First-principles data

| compound | case | functional | remark | bond dissociation energy D_0 [eV] |
|---|---|---|---|---|
| removal of H2O from gaseous TaF5(OH2) to leave TaF5 | - | ωB97M-V//ωB97X-D3(BJ) | not checked against measurements | 0.92 |
| MoOCl → MoO + Cl (gas phase) | - | r²SCAN-D4//ωB97X-D3(BJ) | not checked against measurements | 4.72 |
| the gas-phase dissociation LuI → Lu + I | - | r²SCAN-D4//ωB97X-D3(BJ) | not checked against measurements; includes a large, rough spin-orbit shift; an atom's spin-orbit lowering may be too small | 3.84 |
| scission of a free C2Cl4 molecule yielding two separate CCl2 fragments | parent molecule: tetrachloroethylene | r²SCAN-D4//ωB97X-D3(BJ) | not checked against measurements | 4.89 |
| the gas-phase dissociation FeBr(CO)4 → Fe(CO)4 + Br | - | ωB97M-V//ωB97X-D3(BJ) | not checked against measurements; a ground state's spin is unsure | 2.69 |
| GaH2Cl → GaHCl + H (gas phase) | - | ωB97M-V//ωB97X-D3(BJ) | not checked against measurements | 3.31 |
| the gas-phase dissociation Se(OH)(OMe) → Se(OH) + OCH3 | - | r²SCAN-D4//ωB97X-D3(BJ) | not checked against measurements | 2.26 |
| CH2ClCH2Cl → CH2ClCH2 + Cl (gas phase) | parent molecule: 1,2-dichloroethane | CCSD(T)//ωB97X-D3(BJ) | not checked against measurements | 3.53 |
| removal of SH from gaseous SiF3(SH) to leave SiF3 | - | r²SCAN-D4//ωB97X-D3(BJ) | not checked against measurements | 3.97 |
| Si(O)HBr → Si(O)H + Br (gas phase) | - | PBE0-D3(BJ)//ωB97X-D3(BJ) | not checked against measurements | 3.72 |
| the gas-phase dissociation CH2FCF3 → CF3CH2 + F | parent molecule: 1,1,1,2-tetrafluoroethane | r²SCAN-D4//ωB97X-D3(BJ) | not checked against measurements | 4.52 |
| gas-phase dissociation BMe2(NHMe) → BMe(NHMe) + CH3 | - | r²SCAN-D4//ωB97X-D3(BJ) | not checked against measurements | 4.02 |
| MoH3 → MoH2 + H (gas phase) | - | PBE0-D3(BJ)//ωB97X-D3(BJ) | not checked against measurements | 2.33 |
| gas-phase dissociation InMe(NHtBu) → In(NHtBu) + CH3 | - | ωB97M-V//ωB97X-D3(BJ) | not checked against measurements | 0.82 |
| GaH3(OH2) → GaH2(OH2) + H (gas phase) | - | CCSD(T)//ωB97X-D3(BJ) | not checked against measurements | 3.53 |
| gas-phase dissociation ScCl2(OEt) → ScCl(OEt) + Cl | - | r²SCAN-D4//ωB97X-D3(BJ) | not checked against measurements | 5.29 |
| Si(SiH3)F3 → Si(SiH3)F2 + F (gas phase) | - | B2GP-PLYP-D3(BJ)//ωB97X-D3(BJ) | not checked against measurements | 6.78 |
| the gas-phase dissociation n-C4H10 → CH3CHCH2CH3 + H | parent molecule: butane | CCSD(T)//ωB97X-D3(BJ) | not checked against measurements | 4.17 |
| gas-phase dissociation ZnMe(hmds) → ZnMe + hmds | hmds: bis(trimethylsilyl)amido | ωB97M-V//ωB97X-D3(BJ) | not checked against measurements | 4.07 |
| gas-phase dissociation TeH(SMe) → Te(SMe) + H | - | ωB97M-V//ωB97X-D3(BJ) | not checked against measurements | 2.53 |
| gas-phase dissociation InMe2F → InMeF + CH3 | - | ωB97M-V//ωB97X-D3(BJ) | not checked against measurements | 2.70 |
| ZrFCl3 → ZrCl3 + F (gas phase) | - | r²SCAN-D4//ωB97X-D3(BJ) | not checked against measurements | 6.53 |
| gas-phase dissociation Zr(NHMe)(OMe)3 → Zr(NHMe)(OMe)2 + OCH3 | - | B2GP-PLYP-D3(BJ)//ωB97X-D3(BJ) | not checked against measurements | 4.91 |
| TiHCl2 → TiCl2 + H (gas phase) | - | PBE0-D3(BJ)//ωB97X-D3(BJ) | not checked against measurements | 2.33 |